gas-phase ligand exchange Ti(N(CH3)2)2Cl2 + Si2H6 → TiH(N(CH3)2)Cl2 + CH3N(CH3)SiH2SiH3
functional: PW6B95-D3(BJ)//ωB97X-D3(BJ)
remark: not checked against measurements
molar reaction enthalpy Δ_rH at T = 298 K: 89.5 kJ/mol

MoCl₅ + CH₃CH₂OH → Mo(CH₃CH₂O)Cl₄ + HCl (gas-phase protonolysis)
functional: CCSD(T)//ωB97X-D3(BJ)
remark: the same calculation in ωB97M-V missed its lab check on transition metals' reaction enthalpies
molar reaction enthalpy Δ_rH at T = 298 K: -54.7 kJ/mol

gas-phase reaction Mo(CO)5 + SiH3NHSiH3 → MoH(N(SiH3)2)(CO)5, second reactant: a molecular model of an imide bridge; surface modeled: silicon nitride
functional: PBE0-D3(BJ)//ωB97X-D3(BJ)
remark: not checked against measurements; the path may end in a higher isomer of the product
molar reaction enthalpy Δ_rH at T = 298 K: 30.0 kJ/mol

the gas-phase insertion BBr3 + GeH2 → BBr2GeH2Br
functional: CCSD(T)//ωB97X-D3(BJ)
molar reaction enthalpy Δ_rH at T = 298 K: -173.4 kJ/mol